Computed values

Calculations on neutral Ti on the Ta site (site 1 of 3) in W<sub>2</sub>Ta<sub>5</sub>Ti<sub>5</sub> (C2/m, No. 12) (36-site supercell) with hybrid DFT (HSE06) yield a density of states within about 0.4 eV of the Fermi level of 0.978 states/eV per atom.
With MS0, we obtain for Ti<sub>2</sub>CO (P4/mmm, No. 123) a density of states within about 0.4 eV of the Fermi level of 0.436 states/eV per atom and an energy of mixing from TiC and TiO in the Fm-3m structure of -120.5 meV/atom.
Calculations on SnInAg<sub>2</sub>Au (Fmm2, No. 42) with WC yield a density of states within about 0.4 eV of the Fermi level of 0.371 states/eV per atom.
With DFT (r2SCAN), we obtain for Ti8In2N4SeS (Imm2) a density of states within about 0.4 eV of the Fermi level of 0.507 states/eV per atom and an energy of mixing from Ti4InN2S and Ti4InN2Se in the P-6m2 structure of 5.712 meV/atom.
With vdW-DF3-opt1, we obtain for MgIn3Ga2O8 (Imm2) a density of states within about 0.4 eV of the Fermi level of 0.093 states/eV per atom.
With HISS, we obtain for Mn3B4 (C2/m) a density of states within about 0.4 eV of the Fermi level of 0.191 states/eV per atom, a spin polarisation near the Fermi level of -5.20 % and a largest spin moment on one atom of 3.438 μB. As measured, Mn3B4 (orthorhombic, Immm) has an ordered moment of 0.44 μB (for Mn, 4.2 K, Mn II site).
With HSE03, we obtain for La2Pt2In (P4/mbm) a density of states within about 0.4 eV of the Fermi level of 0.534 states/eV per atom.
With DFT (LDA), we obtain for ScCo4Sb2 (P42/mnm) a density of states within about 0.4 eV of the Fermi level of 1.331 states/eV per atom, a spin polarisation near the Fermi level of -33.65 % and a largest spin moment on one atom of 0.857 μB.